Calculated properties

According to ωB97X-D3(BJ), gas-phase abstraction from VOCl₃ by CH₃ to form VOCl₂ and CH₃Cl has a Hirshfeld stockholder charge on the first product's vanadium atom of 0.57 e, a newly formed C–Cl bond distance in product 2 of 1.77 Å, a MBO(C–Cl) for the new bond in the second product of 0.97 and a Hirshfeld charge at the C center of the second product of -0.08 e.